| Crystal | System | Method | Remark | log10 of the desorption rate constant of the gaseous product in s⁻¹ at 250 °C |
|---|---|---|---|---|
| amorphous HfO2 surface bearing 6.7 OH groups per nm² | reaction [C4H10O3P]H* + HfI4 → [C4H10O3P]HfI3* + HI at a full inhibitor layer of butylphosphonic acid (bound by BuPO3H2 + OH* → PC4H10O3* + H2O; 3.3 per nm²), at a gas pressure of 10 Pa, in a 1.19 nm² simulation cell | transition-state theory on rev-vdW-DF2//r2SCAN+rVV10 | not checked against measurements; one patch of a glass that a learned potential made; with estimated vibrations | 10.7 |